First-principles data

Crystal	Space group	System	Theory	Result
Y2RhSn	P2_1/m, no. 11	(100) face, 11.6-Å-thick slab	HSE06 hybrid DFT	calculated band gap 0.00 eV
La2GaAl4Si	Amm2	-	HSE06 hybrid DFT	calculated band gap 0.00 eV
TaV5Si2	P-4m2, no. 115	-	GGA-PBEsol	bulk modulus 206 GPa
2H-YCuO2	P6_3/mmc, no. 194	(11-20) face, 3.5-Å-thick slab	HISS	electron affinity 1.89 eV